Computed values

compound	space group	case	method	remark	substitution energy E_sub [eV]
hexagonal tungsten silicide	-	Y-for-W substitution (Y_W), site fraction 1/9	AM05	doubtful: it includes the strain energy of another functional's geometry	1.26
Y₄Zn₃Al	Pmmm	Zr-for-Y substitution (Zr_Y) (next to 2 Al and 6 Zn), site fraction 1/16	r2SCAN	-	0.46
MgCdZn₂S₄	I-42m	Cl-for-S substitution (Cl_S), site fraction 1/20	r2SCAN	-	1.45
Sr₃Cu₄Al₂	C2/m	Y-for-Sr substitution (Y_Sr) (15-fold site), site fraction 1/9	PET-OMAD-S (machine-learned potential)	-	-0.32
cubic strontium titanium oxide	-	Ir-for-Sr substitution (Ir_Sr), site fraction 1/8	PBEsol	doubtful: the cell's symmetry or starting geometry may have kept it from a lower structure	11.85
Ca₂Ga₂O₅	Ima2	Se-for-O substitution (Se_O) (6-fold site), site fraction 1/20	r2SCAN	-	5.18
Ca2In8Sn	Cmmm	Pb substituting for In (site 3 of 3), 1 in 24	PBEsol	-	0.09
SrLa₂InN	P2/m	Al-for-In substitution (Al_In), site fraction 1/6	PBEsol	-	0.75